According to DFT-r2SCAN, a Ga atom (bonded to 5 O; 3.64 Å from the defect) at an O vacancy (charge 0; the missing O was bonded to 2 In, 1 Ga and 1 Zn; nearest metals Ga at 1.5 Å, Zn at 1.8 Å, In at 2.0 Å, In at 2.5 Å and Zn at 3.3 Å) in amorphous InGaZnO4 (cooled at 3 K/ps) (remark: such values missed their lab check; a learned potential made the glass) has a gallium-71 quadrupolar coupling C_Q of 13.2 MHz and a quadrupole asymmetry parameter η of 0.56.